Calculated properties

## aqueous cleavage of the Hf-O bond of Hf(OH)3-OTi(OH)3 (a cluster model of doped or mixed HfO2) by acid hydrolysis with H3O⁺, 1 M etchant, +3 explicit H2O, hydrolytic cleavage
ωB97M-V/SMD//B3LYP-D4 results
remark: this method missed its lab check; the metal has fewer neighbors than in many solids, so may react far more easily than its film; the metal may hold too few waters; ωB97M-V's barriers on metals are below measured ones; forms with a further bridge, which can be much lower, were left out
Gibbs energy barrier at 25 °C (largest rise from the reactants or any minimum reached first): 61.4 kJ/mol
log10 of the Eyring rate per bond in s⁻¹ (25 °C, 1 mol/L of etchant): 2.0

## rupture of the Si–N linkage of Si(CH3)(OH)2-NHSiH3 (a molecular model of SiCN) on attack by HF together with HCl in water, with 3 additional explicit waters, etchant as a preformed complex at 1 M, direct adduct-free alternative to the lowest pathway located
PBE0-D3(BJ)/SMD//B3LYP-D4 results
remark: this method missed its lab check; ωB97M-V's Si-N barriers are far below those from measured etch rates
Gibbs energy barrier at 25 °C (largest rise from the reactants or any minimum reached first): 33.6 kJ/mol

## aqueous cleavage of the Si-Sb bond of SiH2(OH)-SbH2 (a cluster model of antimony-doped silicon) by water (helped by NH3), 3 additional explicit water molecules, 1 M etchant, direct pathway without an adduct, not the lowest path found
ωB97M-V/C-PCM//B3LYP-D4 results
remark: this method missed its lab check
Gibbs energy barrier at 25 °C (largest rise from the reactants or any minimum reached first): 52.8 kJ/mol

## the aqueous cleavage of the Ga-N bond of Ga(NH2)2(NH3)-NHGa(NH2)2(NH3) (a cluster model of GaN) by HF, 3 further explicit waters, etchant at 1 mol/L, a path on which the metal first binds the new group
LC-ωPBE-D3(BJ)/SMD//B3LYP-D4 results
remark: this method missed its lab check; the metal has fewer neighbors than in many solids, so may react far more easily than its film; the metal may hold too few waters; ωB97M-V's barriers on metals are below measured ones; forms with a further bridge, which can be much lower, were left out
Gibbs energy barrier at 25 °C (largest rise from the reactants or any minimum reached first): 70.5 kJ/mol
log10 of the Eyring rate per bond in s⁻¹ (25 °C, 1 mol/L of etchant): 0.4

## aqueous cleavage of the Sn-O bond of Sn(OH)3-OSn(OH)2CH3 (a cluster model of a tin-oxo resist) by HF with H3O⁺, 1 M preassembled etchant plus 3 more explicit water molecules, initial binding of the incoming ligand at the metal, not the lowest channel identified
LC-ωPBE-D3(BJ)/SMD//B3LYP-D4 results
remark: this method missed its lab check; the metal has fewer neighbors than in many solids, so may react far more easily than its film; the metal may hold too few waters; ωB97M-V's barriers on metals are below measured ones; forms with a further bridge, which can be much lower, were left out
Gibbs energy barrier at 25 °C (largest rise from the reactants or any minimum reached first): 46.3 kJ/mol

## the aqueous cleavage of the Si-H bond of SiH-H on an edge of a ten-atom cage cut from silicon and capped with H, as on a (100) face (a cluster model of silicon) by OH⁻ with N(CH3)4⁺, 3 further explicit waters, etchant at 1 mol/L, its parts already together, associative path
ωB97M-V/SMD//B3LYP-D4 results
remark: this method missed its lab check; B3LYP-D4 and ωB97M-V disagree, so the saddle may be misplaced
Gibbs energy barrier at 25 °C (largest rise from the reactants or any minimum reached first): 51.0 kJ/mol
log10 of the Eyring rate per bond in s⁻¹ (25 °C, 1 mol/L of preassociated etchant): 3.9

## water-induced splitting of the Si–N linkage of Si(OH)3-NHSiH3 (a molecular model of silicon nitride) in aqueous media, no extra explicit H2O, [etchant] = 1 M, alternative associative pathway, not the lowest found
ωB97M-V/SMD//B3LYP-D4 results
remark: this method missed its lab check; ωB97M-V's Si-N barriers are far below those from measured etch rates
Gibbs energy barrier at 25 °C (largest rise from the reactants or any minimum reached first): 127.6 kJ/mol

## Si-O bond breaking by H3PO4(aq) in SiO2 modeled as a Si(OSiH3)F2-OSiH3 cluster, +1 explicit H₂O, etchant 1 mol/L, alternative associative pathway (not the lowest-barrier one found)
PBE0-D3(BJ)/SMD//B3LYP-D4 results
remark: this method missed its lab check
Gibbs energy barrier at 25 °C (largest rise from the reactants or any minimum reached first): 65.0 kJ/mol

## the aqueous cleavage of the Zr-N bond of ZrF3-NH2 (a cluster model of the oxidised surface of a nitride of Zr) by H2O2 (keeping its O-O bond), 3 further explicit waters, etchant at 1 mol/L, a path on which the metal first binds the new group
r²SCAN-D4/SMD//B3LYP-D4 results
remark: this method missed its lab check; the metal has fewer neighbors than in many solids, so may react far more easily than its film; the metal may hold too few waters; ωB97M-V's barriers on metals are below measured ones
Gibbs energy barrier at 25 °C (largest rise from the reactants or any minimum reached first): 51.6 kJ/mol
log10 of the Eyring rate per bond in s⁻¹ (25 °C, 1 mol/L of etchant): 3.8

## Si–O bond cleavage in Si(OSiH3)(OH)F-OSiH3 (a cluster model of SiO2) by aqueous F⁻ in the presence of NH4⁺, 1 M pre-complexed etchant, +3 explicit H2O, associative route, alternative to the lowest route found
ωB97M-V/C-PCM//B3LYP-D4 results
remark: this method missed its lab check
Gibbs energy barrier at 25 °C (largest rise from the reactants or any minimum reached first): 65.0 kJ/mol

## splitting of the Si–O linkage of Si(NH2)(OH)2-OSiH3 (a molecular model of silicon oxynitride) by H3PO4 acting with the H3O⁺ cation in aqueous media, 1 M pre-complexed etchant, +3 explicit H2O, associative route, alternative to the lowest route found
PBE0-D3(BJ)/SMD//B3LYP-D4 results
remark: this method missed its lab check
Gibbs energy barrier at 25 °C (largest rise from the reactants or any minimum reached first): 64.8 kJ/mol

## Si–Si bond of the Si cluster SiF3–SiH3 oxidized by aqueous H2O2 in the presence of F⁻, 3 additional explicit water molecules, 1 M preassociated etchant, stepwise oxidation
DLPNO-CCSD(T)/CBS//B3LYP-D4 plus ωB97M-V/SMD solvation results
remark: this method missed its lab check
Gibbs energy barrier at 25 °C (largest rise from the reactants or any minimum reached first): 68.1 kJ/mol
log10 of the Eyring rate per bond in s⁻¹ (25 °C, 1 mol/L of preassociated etchant): 0.9